Computed values

RPBE ΔSCF on r²SCAN+rVV10 geometries predicts that a surface Mo atom (bonded to O and 10 Mo, and to O of the adsorbate; 1.0 Å below the adsorbate-free surface's top heavy atom) beside intact adsorbed tricarbonyl(1,3-cyclohexadiene)ruthenium on Mo(110)-(2×1)-O (θ = 1/2, 3-fold hollow sites) (adsorbed at a surface density of 0.89 × 10¹⁴ per cm²) (remark: its lab check passed, but had no case like this; a bond of the surface opens) has a Mo 3d5/2 binding energy (referenced to the Fermi level, calibrated to one measured line) of 228.23 eV and a Mo 3d5/2 core-level shift with respect to the substrate line of 0.33 eV.
r²SCAN ΔSCF on r²SCAN+rVV10 geometries gives a Mo atom (bonded to 6 C, and to Ga of the surface) of intact adsorbed Mo(CO)6 on clean β-Ga2O3(010) surface (adsorbed at a surface density of 0.73 × 10¹⁴ per cm²) (remark: its lab check passed, but had no case like this; the surface is metastable, as it has a lower form; its calibration, in a metal, may not carry over; less sure for a transition metal in a compound) an EB(Mo 3d5/2) (adsorbate-free surface E_vac = 0, calibrated to one experimental line) of 234.93 eV.
PBEsol ΔSCF on r²SCAN+rVV10 geometries gives a Mo atom (bonded to 6 F, and to O of the surface) of intact adsorbed MoF6 on fluorinated m-HfO2(001) with 7.6 bridging F/nm² (adsorbed at a surface density of 0.95 × 10¹⁴ per cm²) (remark: its lab check passed, but had no case like this; one of several forms of this termination; the surface is metastable, as it has a lower form; partly dissociated, with a bond stretched by over 18%; its calibration, in a metal, may not carry over; at best metastable, as a reacted form is lower; less sure, as electrons probably drifted into a level that the hole pulls down; functionals disagree widely; less sure for a transition metal in a compound) an EB(Mo 3d5/2) (adsorbate-free surface E_vac = 0, calibrated to one experimental line) of 240.43 eV.
RPBE ΔSCF on r²SCAN+rVV10 geometries gives a Mo atom (in C12H31MoN4, which has no bond to the surface; bonded to 4 N) of reacted Mo(NtBu)2(NMe2)2 (turned into C12H31MoN4 (with H from the slab, with no bond to the surface)) on Ru(0001), with a full layer of H in fcc hollows (coverage 0.63 per nm²) (remark: its lab check passed, but had no case like this; its calibration, in a metal, may not carry over; other products may be lower; a charge-transfer final state, so the main line may lie higher; less sure for a transition metal in a compound) a Mo 3d5/2 binding energy (referenced to the Fermi level, calibrated to one measured line) of 230.19 eV.
PBEsol ΔSCF on r²SCAN geometries gives a Mo atom (bonded to 1 O at 2.36 Å, 8 Mo at 2.52 to 3.05 Å and 1 La at 3.10 Å; bonded to the added La; in the electrode's outer plane) at La on Mo's site (1.6 Å into the amorphous SiO2 from the electrode's outer plane) in a stack of amorphous SiO2 between Mo(110) electrodes with 1.8 more O per nm² (remark: atoms' shifts narrowly missed their lab check; one small model of the interface; the stack has a lower, rebuilt form; includes a wider rearrangement of the stack; atoms move off their sites) a Mo 3d5/2 BE (vs. EF, calibrated to one measured line) of 227.66 eV, a Mo 3d XPS chemical shift from the mean line of the electrode interior in the defect-free stack of -0.47 eV, an initial-state contribution to the Mo 3d core-level shift relative to the mean line position inside the electrode without the defect of -0.33 eV and a contribution of final-state effects to the molybdenum 3d XPS shift from the mean peak position inside the electrode of the defect-free system of -0.14 eV.